Computed values

OsTeS [P213] | r²SCANh | atomic volume: 18.3 A^3/atom